First-principles data

Crystal  Space group  Functional  Result  experimental value
cubic perovskite cesium calcium chloride  #221  r2SCAN meta-GGA  high-frequency dielectric constant ε∞ 2.63; min. optical phonon freq. (Γ point) 51 cm⁻¹; highest Γ-point phonon frequency including LO–TO splitting 315 cm⁻¹; mean infrared-active phonon frequency 62 cm⁻¹  -
YTl2LiF6  #225  HSE06 hybrid DFT  high-frequency dielectric constant ε∞ 2.79; min. optical phonon freq. (Γ point) 39 cm⁻¹; highest Γ-point phonon frequency including LO–TO splitting 469 cm⁻¹  -
ScAuO2  #166  r2SCAN meta-GGA  high-frequency dielectric constant ε∞ 6.62; min. optical phonon freq. (Γ point) 113 cm⁻¹; highest Γ-point phonon frequency including LO–TO splitting 696 cm⁻¹  -
Bi2Ba2O2S3  #12  r2SCAN meta-GGA  high-frequency dielectric constant ε∞ 6.81; min. optical phonon freq. (Γ point) 38 cm⁻¹; highest Γ-point phonon frequency including LO–TO splitting 590 cm⁻¹; mean infrared-active phonon frequency 44 cm⁻¹  -
β-SbO2  C2/c  r2SCAN meta-GGA  high-frequency dielectric constant ε∞ 4.83  -
sodium hexafluoroarsenate (NaAsF6)  #146  r2SCAN meta-GGA  high-frequency dielectric constant ε∞ 1.75; min. optical phonon freq. (Γ point) 79 cm⁻¹; highest Γ-point phonon frequency including LO–TO splitting 732 cm⁻¹  -
4H-PbI2  P63mc  r2SCAN meta-GGA  high-frequency dielectric constant ε∞ 5.60  PbI2 (P-3m1): electronic permittivity = 5.9 (along c, infrared reflectivity)
zhangpeishanite (barium chloride fluoride)  -  r2SCAN meta-GGA  high-frequency dielectric constant ε∞ 2.81; lowest optical phonon frequency 82 cm⁻¹; frequency of the highest phonon mode 337 cm⁻¹  -
KCa4B3O9  #40  r2SCAN meta-GGA  high-frequency dielectric constant ε∞ 2.99; lowest optical phonon frequency 57 cm⁻¹; highest Γ-point phonon frequency including LO–TO splitting 1376 cm⁻¹; inverse effective dielectric constant (1/ε∞ − 1/ε_0) 0.266  -
ZrCuKSe3  #63  r2SCAN meta-GGA  high-frequency dielectric constant ε∞ 8.99  -
Cs2SiAs2  #72  r2SCAN meta-GGA  high-frequency dielectric constant ε∞ 5.60  -
Na2Sr(CO3)2  R-3  r2SCAN meta-GGA  high-frequency dielectric constant ε∞ 2.38; lowest optical phonon frequency 87 cm⁻¹; highest Γ-point phonon frequency including LO–TO splitting 1545 cm⁻¹; inverse effective dielectric constant (1/ε∞ − 1/ε_0) 0.277  -